Calculated properties

## Hf6TiSb2 [P-62m]
r2SCAN meta-GGA results
5p orbital population per Sb atom (occupied states): 3.7
antimony 5p band centre (filled states only, Fermi level at zero): -4.07 eV

## SrFe2AsN [Cmcm]
r2SCAN meta-GGA results
mean Sr Bader volume: 16.1 Å3
mean Fe Bader volume: 12.6 Å3
mean As Bader volume: 22.2 Å3
mean N Bader volume: 14.4 Å3